Calculations on 1T-HfS2 (space group P-3m1) (+2.4% shear strain between [1-100] and [11-20]) with rev-vdW-DF2 yield an E_strained − E_unstrained of 2.332 meV atom⁻¹ and a shear stress σs of 1.393 GPa.

With PET-OMAD-S (machine-learned potential), we obtain for Ag₃AsSe₄ (space group P4̄3m, No. 215) (-2.4% biaxial (111) strain at constant perpendicular cell length) an E_strained − E_unstrained of 11.53 meV atom⁻¹ and an average of the two in-plane principal stresses (tension taken as positive) of -3.172 GPa.

With MACE-MPA-0 (machine-learned potential), we obtain for wolframite-type gallium tantalate (ε_[100] = -0.5%, uniaxial) an E_strained − E_unstrained of 0.171 meV atom⁻¹ and a uniaxial stress σ (positive in tension) of -0.998 GPa.

With r²SCAN, we obtain for In₆WO₁₂ (space group R3̄, No. 148) (ε_[0001] = -1.2%, uniaxial) an E_strained − E_unstrained of 1.183 meV atom⁻¹ and a uniaxial stress σ (positive in tension) of -2.587 GPa.

With optB88-vdW, we obtain for SnTe (space group R-3m) (+1.5% biaxial strain in the (0001) plane) an E_strained − E_unstrained of 2.876 meV atom⁻¹ and an average of the two in-plane principal stresses (tension taken as positive) of 0.842 GPa.

With PET-OMat-S (machine-learned potential), we obtain for MnGaGe (space group P4/nmm, No. 129) ([110], [001] shear strain component = +2.25%) an E_strained − E_unstrained of 1.451 meV atom⁻¹ and a shear stress σs of 1.353 GPa.

Calculations on Si5C3 (space group I-42m) (+1.5% uniaxial strain along [001]) with non-SCC DFTB (tight binding) yield an E_strained − E_unstrained of 1.630 meV atom⁻¹ and a uniaxial stress σ (positive in tension) of 2.418 GPa.

Calculations on CaFe2O4-type strontium indate (biaxial ε∥ = -1%, (010) plane) with PET-MAD-S 1.6+D3(BJ) (machine-learned potential) yield an E_strained − E_unstrained of 2.198 meV atom⁻¹ and an average of the two in-plane principal stresses (tension taken as positive) of -2.694 GPa.

With LDA, we obtain for Ag₂ZnSiSSe₃ (space group Cm, No. 8) (biaxial ε∥ = -1.6%, (100) plane) an E_strained − E_unstrained of 3.893 meV atom⁻¹ and an average of the two in-plane principal stresses (tension taken as positive) of -1.729 GPa.

With r²SCAN, we obtain for InGaZnO₄ (IGZO) (space group R3m, No. 160) (biaxial ε∥ = +2%, (0001) plane) an E_strained − E_unstrained of 7.660 meV atom⁻¹ and an average of the two in-plane principal stresses (tension taken as positive) of 5.216 GPa.

Calculations on chalcopyrite AgTlSe₂ (-2.25% biaxial (100) strain at constant perpendicular cell length) with HSE06 yield an E_strained − E_unstrained of 9.339 meV atom⁻¹ and an average of the two in-plane principal stresses (tension taken as positive) of -2.394 GPa.

Calculations on Li₄Cl₃Br (space group Pm3̄m, No. 221) (biaxial ε∥ = -1.2%, (001) plane) with r²SCAN yield an E_strained − E_unstrained of 1.034 meV atom⁻¹ and an average of the two in-plane principal stresses (tension taken as positive) of -0.805 GPa.

With r2SCAN+rVV10, we obtain for wolframite-type InVO4 (space group P2/c) (+3% biaxial strain in the (001) plane) an E_strained − E_unstrained of 16.35 meV atom⁻¹ and an average of the two in-plane principal stresses (tension taken as positive) of 7.623 GPa.

With PBEsol, we obtain for BeCd2O3 (space group Imm2) (-2.4% biaxial strain in the (001) plane) an E_strained − E_unstrained of 5.155 meV atom⁻¹ and an average of the two in-plane principal stresses (tension taken as positive) of -2.903 GPa.

Calculations on wurtz-stannite Ag₂CdSiS₄ (biaxial ε∥ = +1.6%, (010) plane) with PBEsol+D3 yield an E_strained − E_unstrained of 2.506 meV atom⁻¹ and an average of the two in-plane principal stresses (tension taken as positive) of 1.204 GPa.

Calculations on AlSiP (space group P3m1, No. 156) (-4.5% axial strain along [0001] at fixed cross-section) with PET-OMAD-S (machine-learned potential) yield an E_strained − E_unstrained of 21.49 meV atom⁻¹ and a uniaxial stress σ (positive in tension) of -7.635 GPa.